FePd$_2$Ni$_5$ (100) (space group No. 139), film 3.6 angstroms in thickness; DFT-r2SCAN; surface energy: 2.19 J/m²
MgCN$_2$ (010) (space group No. 62), film 8.1 angstroms in thickness; DFT-HSE06; surface energy: 0.71 J/m²
Ti$_2$Pt$_3$ (010) (space group No. 63), film 4.7 angstroms in thickness; EAM (force field); surface energy: 1.76 J/m²
CuSiAsS (11-20) (space group No. 160), film 3.8 angstroms in thickness; PET-OMAD-S (machine-learned potential); surface energy: 0.53 J/m²
Pt$_2$Pd$_2$Sn (110) (space group No. 12), film 10.2 angstroms in thickness; DFT-HSE06 (remark: doubtful: it includes the strain energy of another functional's geometry); surface energy: 1.69 J/m²
KGdPdO$_3$ (100) (space group No. 12), film 18.8 angstroms in thickness; DFT-r2SCAN (remark: doubtful: it includes the strain energy of another functional's geometry); surface energy: 0.74 J/m²
CsRbOsO$_4$ (100) (space group No. 82), film 16.6 angstroms in thickness; mBEEF (remark: doubtful: it includes the strain energy of another functional's geometry); surface energy: 0.19 J/m²
BeCdSe$_2$ (100) (space group No. 33), film 13.5 angstroms in thickness; DFT-r2SCAN; surface energy: 0.38 J/m²
Ca3PdIn3Ge2 (space group P-62m), (10-10) surface, 12.6 Å film; GAM (remark: doubtful: it includes the strain energy of another functional's geometry); surface energy: 0.65 J/m²
Y$_6$RhZn$_5$ (010) (space group No. 65), film 7.4 angstroms in thickness; DFT-r2SCAN; surface energy: 1.21 J/m²
LaSeO$_3$F (001) (space group No. 11), film 20.1 angstroms in thickness; DFT-HSE06; surface energy: 0.53 J/m²
Ba$_3$Au$_2$Ge$_4$ (110) (space group No. 12), film 8.3 angstroms in thickness; r²SCAN+SOC (remark: doubtful: it includes the strain energy of another functional's geometry); surface energy: 0.67 J/m²
CoAl$_2$Si$_2$ (010) (space group No. 12), film 7.3 angstroms in thickness; DFT-HSE06 (remark: doubtful: it includes the strain energy of another functional's geometry); surface energy: 1.43 J/m²
WTiO4 (space group Pmc21), (110) surface, 7.2 Å film; r²SCAN+rVV10 (remark: doubtful: it includes the strain energy of another functional's geometry); surface energy: 0.70 J/m²
ordered SrS$_{0.8}$Se$_{0.2}$ (100) (space group No. 12), film 18.4 angstroms in thickness; HSEsol (remark: doubtful: it includes the strain energy of another functional's geometry); surface energy: 1.19 J/m²
La$_3$Ni$_2$N$_3$P$_2$ (100) (space group No. 139), film 5.7 angstroms in thickness; SevenNet-0 (machine-learned potential); surface energy: 1.09 J/m²